Computed values

monoclinic Sc2Se3 (scandium(III) selenide) in P21/m was studied in r2SCAN+rVV10, where its number of electrons in occupied 3d states per Sc atom equals 1.6, its number of electrons in occupied 4p states per Se atom equals 4.7 and its Se 4p-band center vs. VBM (occupied states) equals -2.22 eV.
Within r²SCAN, Ba2AgAl3 in Cm is found to have a number of electrons in occupied 5p states per Ba atom of 6.0, a barycentre of the filled part of the Ba 5p band referenced to the Fermi energy of -14.01 eV, a number of electrons in occupied 4d states per Ag atom of 9.8, a barycentre of the filled part of the Ag 4d band referenced to the Fermi energy of -5.15 eV, a number of electrons in occupied 3p states per Al atom of 2.7 and a barycentre of the filled part of the Al 3p band referenced to the Fermi energy of -2.05 eV.